When WTeSe (space group Pm, no. 6) is calculated with rev-vdW-DF2, the volume is 23.1 Å³ per atom.
When Ga4Al2P5N (space group C2, no. 5) is calculated with PET-OMAD-S+D3(BJ) (machine-learned potential), the volume is 17.8 Å³ per atom.
We ran PBE+D3(BJ) on AlGa3Te2Se2 (space group P3m1, no. 156) and found that its volume is 27.2 Å³ per atom.
We ran PBEsol on TaWSi4 (space group Cmmm, no. 65) and found that its volume is 13.9 Å³ per atom.